First-principles data

## HoBi2O4Cl (P4/mmm)
LDA+U results
magnetization M: 0.50 μB/atom

## trigonal Pt$_3$Pd$_2$Co$_3$ (P3m1)
HSE06 results
magnetization M: 1.02 μB/atom

## trigonal PtFeF$_6$ (P$\bar{3}$1c), alternating spin-up and spin-down (0001) planes
PBEsol results
magnetization M: 0.00 μB/atom

## rhombohedral MnK$_2$GeF$_6$ (R$\bar{3}$), parallel spin configuration
AM05 results
magnetization M: 0.50 μB/atom

## tetragonal AgPd$_2$Cr (P4/mmm)
OFR2 results
magnetization M: 0.88 μB/atom

## tetragonal Pd$_{12}$Mn$_3$Nb (P4/mmm)
PBEsol results
magnetization M: 0.83 μB/atom

## cubic PtFe$_4$Hf (F$\bar{4}$3m), parallel spin configuration
WC results
magnetization M: 1.37 μB/atom

## trigonal MnLiTl$_2$H$_6$ (P$\bar{3}$m1), 4 GPa
r2SCAN results
magnetization M: 0.20 μB/atom

## rhombohedral CuLaF$_6$ (R$\bar{3}$m), in the AcCuF$_6$ lattice
mBJ results
magnetization M: 0.25 μB/atom

## rhombohedral NiCo$_6$Fe$_2$La$_3$ (R$\bar{3}$m)
r2SCAN results
magnetization M: 0.98 μB/atom

## IrCo3 (Imm2), -0.8% biaxial strain in the (001) plane
r2SCAN results
magnetization M: 1.41 μB/atom

## tetragonal Ni$_4$Pd$_3$Fe (I4/mmm)
vdW-DF-cx results
magnetization M: 0.81 μB/atom